DFT results

| compound | space group | case | functional | result |
|---|---|---|---|---|
| monoclinic Mg2 S3 Se1 Zn2 | C2 | - | r2SCAN meta-GGA | density 3.360 g/cm³; mean distance to the nearest neighbour 2.384 Å; lattice constant a 12.44 Å; lattice constant b 5.613 Å; lattice constant c 5.605 Å; β of the conventional cell 116.5 ° |
| triclinic In2 S2 Se2 Zn1 | P1 | at 8 GPa | HLE17 | calculated smallest direct gap 1.956 eV |
| rhombohedral CsOsF₆ (cesium osmium fluoride) | R-3m | +3.6% shear strain between [1-100] and [11-20] | SOGGA | net moment 0.38 μB per atom |
| orthorhombic C1 Si3 Sn2 | Imm2 | -1.5% biaxial strain in the (100) plane | r2SCAN meta-GGA | lowest optical phonon at the zone centre (negative if imaginary) 64.77 cm⁻¹ |
| tetragonal Rb₂CdF₄ (rubidium cadmium fluoride) | I4/mmm | - | MGGAC | hole mass (harmonic mean over directions) 1.033 m_e |
| CdHg2Zn2Se5 | R3m | - | Stillinger-Weber (force field) | volume 25.7 Å³ per atom |
| Pd3In | Pmm2 | - | GGA-PBEsol | lowest optical phonon at the zone centre (negative if imaginary) 62.41 cm⁻¹; electron-phonon coupling constant λ 0.208; electrons' mean free path at 300 K 12.74 nm |
| BaSiN2 | I-42d | - | MS0 | mean electron mass 0.74 electron masses |